[HSE] CsMgSbBr6 (P312): volume per atom = 40.3 A^3/atom
[HSE12s] WNi3 (R-3m): computed bandgap energy = 0.00 eV
[r2SCAN+rVV10] AgNi2S4V (P-42m), uniaxial strain ε = -1.2% along [110]: electronic density of states near the Fermi level (within about 0.2 eV) = 0.540 states/eV per atom, spin polarisation of the electronic states near the Fermi level = -95.99 %, largest atomic spin magnetic moment = 0.736 μB, total energy per atom referenced to zero strain = 0.170 meV per atom, uniaxial stress σ (positive in tension) = -0.225 GPa
[HSE] Cd4Mg2S7Zn (R3m): computed bandgap energy = 2.56 eV